Calculated properties

Formula	Space group	Functional	Result
Ti2NbIr9	P-3m1	DFT-r2SCAN	D<sub>calc</sub> 18.28 g/cm3; mean nearest-neighbor separation 2.729 Å; a 5.478 Å; c 6.708 Å; mean interatomic distance between titanium and its 12 nearest neighbouring atoms 2.736 Å; mean interatomic distance between niobium and its 12 nearest neighbouring atoms 2.743 Å
ordered HgSe<sub>0.2</sub>Te<sub>0.8</sub>	Imm2	DFT-PBEsol	VRH shear modulus G 14.13 GPa; VRH Young's modulus 38.24 GPa; Poisson's ratio (Hill) 0.353; polycrystalline P-wave velocity 2.799 km s⁻¹; v<sub>t</sub> (polycrystal) 1.334 km s⁻¹; Debye temperature (elastic) 138.8 K